First-principles data

Mg3Zn3S2Se4 (Cm), +1% uniaxial strain along [010]
functional: HSE06 hybrid DFT
longest Se bond length in the first coordination shell: 2.592 Å
avg. transverse strain εT: -0.318 %

MoSSe (Cm), +1.5% biaxial strain in the (100) plane
functional: r2SCAN+D3(BJ)
longest Se bond length in the first coordination shell: 2.542 Å
strain along the (100) plane normal: -0.852 %

Cu2ZnSiSSe3 (Cm), +0.8% biaxial strain in the (001) plane
functional: HSE06 hybrid DFT
longest Se bond length in the first coordination shell: 2.513 Å
strain along the (001) plane normal: -0.941 %

AcAg2BSe3S (P1)
functional: r2SCAN meta-GGA
longest Se bond length in the first coordination shell: 2.086 Å

ZrSeTe (C2/m), -1.6% uniaxial strain along [100]
functional: r2SCAN+rVV10
longest Se bond length in the first coordination shell: 2.686 Å
avg. transverse strain εT: 0.347 %

BaAg2SiS3Se (P1)
functional: r2SCAN meta-GGA
longest Se bond length in the first coordination shell: 2.894 Å

Al2SSe2 (Cc), +2% biaxial strain in the (010) plane
functional: r2SCAN meta-GGA
longest Se bond length in the first coordination shell: 2.457 Å
strain along the (010) plane normal: -1.077 %

orthorhombic Sb2Se3 (Pnma), -2% biaxial strain in the (010) plane
functional: HSE06+D3
longest Se bond length in the first coordination shell: 2.775 Å
strain along the (010) plane normal: 0.907 %

CdHg5S2Se4 (P1), -1% biaxial strain in the (001) plane
functional: r2SCAN meta-GGA
longest Se bond length in the first coordination shell: 2.675 Å
strain along the (001) plane normal: 1.077 %

ordered AlSnSe1.5S0.5 (Fmm2), -1.5% uniaxial strain along [010]
functional: r2SCAN meta-GGA
longest Se bond length in the first coordination shell: 2.426 Å
avg. transverse strain εT: 0.468 %

Te3SeO8 (C2), at 2 GPa
functional: HSE06 hybrid DFT
longest Se bond length in the first coordination shell: 1.676 Å
relative volume variation: -5.478 %

ordered CuIn0.5Ga0.5SeTe (C2), +1.5% biaxial strain in the (001) plane
functional: r2SCAN meta-GGA
longest Se bond length in the first coordination shell: 2.653 Å
strain along the (001) plane normal: -1.046 %

Cu2ZnSnSeTe3 (Cm), +3% biaxial strain in the (001) plane
functional: r2SCAN meta-GGA
longest Se bond length in the first coordination shell: 2.645 Å
strain along the (001) plane normal: -3.567 %

ordered ZnSe0.25S0.5Te0.25 (Cm), +3.6% uniaxial strain along [100]
functional: HSE06 hybrid DFT
longest Se bond length in the first coordination shell: 2.559 Å
avg. transverse strain εT: -1.046 %

GaPSSe3 (P1), +1% biaxial strain in the (001) plane
functional: r2SCAN meta-GGA
longest Se bond length in the first coordination shell: 2.429 Å
strain along the (001) plane normal: -1.059 %

BSeCl (Amm2), +1% uniaxial strain along [010]
functional: HSE06+D3
longest Se bond length in the first coordination shell: 1.961 Å
avg. transverse strain εT: -0.044 %

Fr4Au4Se3S (Imm2), at 3 GPa
functional: r2SCAN meta-GGA
longest Se bond length in the first coordination shell: 2.428 Å
relative volume variation: -13.34 %

CdZn4Se4Te (Imm2), at 1 GPa
functional: HSE06 hybrid DFT
longest Se bond length in the first coordination shell: 2.628 Å
relative volume variation: -1.691 %

α-SnSe (Pnma), +0.8% uniaxial strain along [100]
functional: r2SCAN+rVV10
longest Se bond length in the first coordination shell: 2.775 Å
avg. transverse strain εT: -0.173 %

PbCd3Se3Te (Pmm2), +1.5% biaxial strain in the (010) plane
functional: r2SCAN meta-GGA
longest Se bond length in the first coordination shell: 2.988 Å
strain along the (010) plane normal: -1.809 %

Ti2SSe3 (Pm), +1.5% uniaxial strain along [100]
functional: rVV10
longest Se bond length in the first coordination shell: 2.605 Å
avg. transverse strain εT: -0.149 %

LiInSSe (I212121), +1.5% uniaxial strain along [100]
functional: r2SCAN meta-GGA
longest Se bond length in the first coordination shell: 2.584 Å
avg. transverse strain εT: -0.525 %

Mg2Hg4Se5S (Cm), +0.75% biaxial strain in the (100) plane
functional: HSE06 hybrid DFT
longest Se bond length in the first coordination shell: 2.689 Å
strain along the (100) plane normal: -0.787 %

ordered Al0.5In0.5GaS2Se (P1), +1.6% uniaxial strain along [010]
functional: HSE06 hybrid DFT
longest Se bond length in the first coordination shell: 2.503 Å
avg. transverse strain εT: -0.331 %

Sc2Se3 (Pnma), +3% biaxial strain in the (001) plane
functional: HSE06 hybrid DFT
longest Se bond length in the first coordination shell: 3.087 Å
strain along the (001) plane normal: -2.683 %

Mo3SSe4Te (Cm), -2.4% biaxial strain in the (100) plane
functional: r2SCAN+D3(BJ)
longest Se bond length in the first coordination shell: 2.544 Å
strain along the (100) plane normal: 2.115 %

ordered MgS0.2Se0.8 (Immm), +1.2% uniaxial strain along [010]
functional: r2SCAN meta-GGA
longest Se bond length in the first coordination shell: 2.744 Å
avg. transverse strain εT: -0.268 %

ordered In2S2Te0.5Se0.5 (Imm2)
functional: r2SCAN meta-GGA
longest Se bond length in the first coordination shell: 2.535 Å

K2SnSe3 (P-1), -1% biaxial strain in the (001) plane
functional: r2SCAN meta-GGA
longest Se bond length in the first coordination shell: 2.623 Å
strain along the (001) plane normal: 0.907 %

Na2Ga2OSe3 (C2), -1% uniaxial strain along [010]
functional: r2SCAN meta-GGA
longest Se bond length in the first coordination shell: 2.427 Å
avg. transverse strain εT: 0.430 %

ordered Cd0.5Mg0.5S0.75Se0.25 (Pmm2), at 1 GPa
functional: r2SCAN meta-GGA
longest Se bond length in the first coordination shell: 2.621 Å
relative volume variation: -1.661 %

BaHgSe2 (Amm2)
functional: r2SCAN meta-GGA
longest Se bond length in the first coordination shell: 2.653 Å